DFT results

phonons at Γ and the response to a field (r²SCAN) predicts that Cd₂SeS (space group P3m1) has a static relative permittivity supplied to AMSET of 9.4 and an effective PO phonon energy ħω_PO of 30 meV.

phonons at Γ and the response to a field (r²SCAN+rVV10) predicts that rutile germanium dioxide (space group P4₂/mnm) has a static relative permittivity supplied to AMSET of 12.6 and an effective PO phonon energy ħω_PO of 87 meV.

phonons at Γ and the response to a field (r²SCAN+rVV10) predicts that rhombohedral bismuth telluride has a static relative permittivity supplied to AMSET of 73.5 and an effective PO phonon energy ħω_PO of 16 meV.

phonons at Γ and the response to a field (r²SCAN+rVV10) predicts that MgHg2Te3 (space group Cc) has a static relative permittivity supplied to AMSET of 15.4 and an effective PO phonon energy ħω_PO of 13 meV.

phonons at Γ and the response to a field (r²SCAN+rVV10) gives CuHg₂AlTe₄ (space group I-4) (temperature: 300, bands: hse06, carriers: electrons, doping: 19) a static relative permittivity supplied to AMSET of 16.9 and an effective PO phonon energy ħω_PO of 12 meV.

phonons at Γ and the response to a field (r²SCAN+rVV10) predicts that KAuSe₂ (space group P4/mbm) has a static relative permittivity supplied to AMSET of 9.9 and an effective PO phonon energy ħω_PO of 18 meV.

phonons at Γ and the response to a field (r²SCAN) gives ScIn₃S₆ (space group R3) a static relative permittivity supplied to AMSET of 19.8 and an effective PO phonon energy ħω_PO of 38 meV.

phonons at Γ and the response to a field (r²SCAN+rVV10) gives Ca₂ZnP₂ (space group Cmc2₁) a static relative permittivity supplied to AMSET of 15.5 and an effective PO phonon energy ħω_PO of 39 meV.

phonons at Γ and the response to a field (r²SCAN+rVV10) gives CdGaSbS (space group Pmn2₁) (temperature: 300, bands: hse06, carriers: holes, doping: 19) a static relative permittivity supplied to AMSET of 12.4 and an effective PO phonon energy ħω_PO of 32 meV.

phonons at Γ and the response to a field (r²SCAN+rVV10) gives CuBe₂AlTe₄ (space group I-42m) a static relative permittivity supplied to AMSET of 9.2 and an effective PO phonon energy ħω_PO of 47 meV.

phonons at Γ and the response to a field (r²SCAN+rVV10) predicts that Al₂SiTe (space group I-42d) has a static relative permittivity supplied to AMSET of 11.9 and an effective PO phonon energy ħω_PO of 38 meV.

phonons at Γ and the response to a field (r²SCAN) predicts that YSc₂N₃ (space group P-3m1) has a static relative permittivity supplied to AMSET of 59.2 and an effective PO phonon energy ħω_PO of 76 meV.

phonons at Γ and the response to a field (r²SCAN) predicts that Th3P4-type hafnium(IV) nitride has a static relative permittivity supplied to AMSET of 41.0 and an effective PO phonon energy ħω_PO of 74 meV.

phonons at Γ and the response to a field (r²SCAN+rVV10) gives CaY₂Te₄ (space group P2/m) a static relative permittivity supplied to AMSET of 14.4 and an effective PO phonon energy ħω_PO of 24 meV.

phonons at Γ and the response to a field (r²SCAN+rVV10) predicts that In₂TeSe₂ (space group I4₁md) has a static relative permittivity supplied to AMSET of 8.8 and an effective PO phonon energy ħω_PO of 18 meV.

phonons at Γ and the response to a field (r²SCAN) gives ZnTeO₄ (space group P2/c) a static relative permittivity supplied to AMSET of 13.3 and an effective PO phonon energy ħω_PO of 55 meV.

phonons at Γ and the response to a field (r²SCAN) predicts that Ga₂SbP (space group I-42d) has a static relative permittivity supplied to AMSET of 14.0 and an effective PO phonon energy ħω_PO of 39 meV.

phonons at Γ and the response to a field (r²SCAN) predicts that CaBi₄O₉ (space group P2/c) has a static relative permittivity supplied to AMSET of 25.5 and an effective PO phonon energy ħω_PO of 43 meV.

phonons at Γ and the response to a field (r²SCAN+U) gives SrCu₂O₂ (space group I4₁/amd) a static relative permittivity supplied to AMSET of 12.6 and an effective PO phonon energy ħω_PO of 31 meV.

phonons at Γ and the response to a field (r²SCAN+U) gives CuTaO3 (space group C2/m) (temperature: 300, bands: hse06, carriers: electrons, doping: 19) a static relative permittivity supplied to AMSET of 12.4 and an effective PO phonon energy ħω_PO of 66 meV.

phonons at Γ and the response to a field (r²SCAN) gives Ag₂MgGeO₄ (space group I-4) a static relative permittivity supplied to AMSET of 9.7 and an effective PO phonon energy ħω_PO of 38 meV.

phonons at Γ and the response to a field (r²SCAN) predicts that Ba₂InO₃I (space group P4/nmm) has a static relative permittivity supplied to AMSET of 17.9 and an effective PO phonon energy ħω_PO of 32 meV.

phonons at Γ and the response to a field (r²SCAN) gives Cu₂ZnGeTeS₃ (space group Cm) a static relative permittivity supplied to AMSET of 12.2 and an effective PO phonon energy ħω_PO of 33 meV.

phonons at Γ and the response to a field (r²SCAN+rVV10) gives Tl2CdSnTe4 (space group I-42m) a static relative permittivity supplied to AMSET of 28.3 and an effective PO phonon energy ħω_PO of 9 meV.

phonons at Γ and the response to a field (r²SCAN) gives Bi₂Si₃O₉ (space group P6₃/m) a static relative permittivity supplied to AMSET of 9.8 and an effective PO phonon energy ħω_PO of 54 meV.

phonons at Γ and the response to a field (r²SCAN) gives ScGaO₃ (space group Pnma) a static relative permittivity supplied to AMSET of 24.9 and an effective PO phonon energy ħω_PO of 74 meV.

phonons at Γ and the response to a field (r²SCAN) gives ZnAl2GeN4 (space group I-42m) a static relative permittivity supplied to AMSET of 8.8 and an effective PO phonon energy ħω_PO of 97 meV.

phonons at Γ and the response to a field (r²SCAN+rVV10) predicts that In₄S₃ (space group Pnnm) (temperature: 600, carriers: holes, doping: 19) has a static relative permittivity supplied to AMSET of 24.9 and an effective PO phonon energy ħω_PO of 21 meV.

phonons at Γ and the response to a field (r²SCAN) gives ilmenite-type zinc metastannate (space group R-3) a static relative permittivity supplied to AMSET of 13.8 and an effective PO phonon energy ħω_PO of 64 meV.

phonons at Γ and the response to a field (r²SCAN) predicts that BaLa₂O₄ (space group Pnma) has a static relative permittivity supplied to AMSET of 28.0 and an effective PO phonon energy ħω_PO of 54 meV.

phonons at Γ and the response to a field (r²SCAN+rVV10) gives Ca₂PbSnTe₄ (space group R-3m) (temperature: 900, bands: hse06, carriers: holes, doping: 19) a static relative permittivity supplied to AMSET of 32.8 and an effective PO phonon energy ħω_PO of 18 meV.

phonons at Γ and the response to a field (r²SCAN) gives TiSn₉O₂₀ (space group C2/m) a static relative permittivity supplied to AMSET of 14.8 and an effective PO phonon energy ħω_PO of 71 meV.